When Ru_{Ti} in orthorhombic titanium disilicide (space group #70) (with a the shortest axis and c the longest) is calculated with RPBE (remark: not checked against measurements), the ΔE_f relative to the most stable Ru site (Ti-rich limit set by E_f = 0 for a native defect) is 0.00 eV, the ΔE_f relative to the most stable Ru site (Si-rich limit set by E_f = 0 for a native defect) is 0.00 eV and the formation energy relative to the most stable Ru site, at the midpoint of the chemical potential range is 0.00 eV.
When Ru_{Al} in cubic scandium trialuminide (space group #221) is calculated with r2SCAN (remark: not checked against measurements), the ΔE_f relative to the most stable Ru site (Al-rich limit set by E_f = 0 for a native defect) is 0.50 eV, the ΔE_f relative to the most stable Ru site (Sc-rich limit set by E_f = 0 for a native defect) is 0.00 eV and the formation energy relative to the most stable Ru site, at the midpoint of the chemical potential range is 0.00 eV.
We ran PBEsol on Ru_{Ni} in cubic nickel monoaluminide (space group #221) (remark: not checked against measurements) and found that its ΔE_f relative to the most stable Ru site (Ni-rich limit set by E_f = 0 for a native defect) is 0.00 eV, its ΔE_f relative to the most stable Ru site (Al-rich limit set by E_f = 0 for a native defect) is 0.00 eV and its formation energy relative to the most stable Ru site, at the midpoint of the chemical potential range is 0.00 eV.
We ran r2SCAN on Ru_{Si} in cubic cobalt monosilicide (space group #198) (remark: not checked against measurements; it's magnetic in only some functionals) and found that its ΔE_f relative to the most stable Ru site (Co-rich limit set by E_f = 0 for a native defect) is 1.01 eV, its ΔE_f relative to the most stable Ru site (Si-rich limit set by E_f = 0 for a native defect) is 4.37 eV and its formation energy relative to the most stable Ru site, at the midpoint of the chemical potential range is 2.69 eV.